formula & space group & case & method & remark & result & experiment \\
\hline
SiGe & Cm & - & GGA-PBE & - & calculated smallest direct gap 0.834 eV & - \\
GeS2Se2Ti & - & nanosheet & revPBE & doubtful & density of states within about 0.2 eV of the Fermi level 0.173 states/eV per atom & - \\
rhombohedral TaNiSi$_{4}$ & R$\bar{3}$m & - & MACE-MPA-0 (machine-learned potential) & - & volume 15 Å³ per atom & - \\
trigonal ordered Cd$_{0.5}$Zn$_{0.5}$S & P3m1 & +1% biaxial strain in the (0001) plane & GGA-PBEsol & - & lowest optical phonon at the zone centre (negative if imaginary) 34.80 cm⁻¹ & - \\
monoclinic In$_{2}$Hf$_{2}$O$_{7}$ & C2/m & on the lattice of In2Ge2O7 & GGA-PBEsol & - & mean electron effective mass 0.42 electron masses & - \\
trigonal LaLu$_{3}$O$_{6}$ & P3m1 & - & GGA-PBEsol & - & hole mass (harmonic mean over directions) 1.223 m_e & - \\
fcc Pt & - & - & GGA-PBEsol & - & density of states within about 0.2 eV of the Fermi level 1.787 states/eV per atom; mean Fermi velocity 4.305 10⁵ m/s; shear modulus (Hill average) 67.88 GPa; Young's modulus (Hill average) 188.9 GPa; elastic constant C11 360.1 GPa; elastic constant C12 254.8 GPa & shear modulus = 62.2 GPa, Young's modulus = 170 GPa (fcc), C11 = 347 GPa (fcc), C12 = 251 GPa (cubic, single crystal, 298 K) \\
GaSbSeTe2 & Imm2 & - & GGA-PBE & - & density of states within about 0.2 eV of the Fermi level 0.457 states/eV per atom & - \\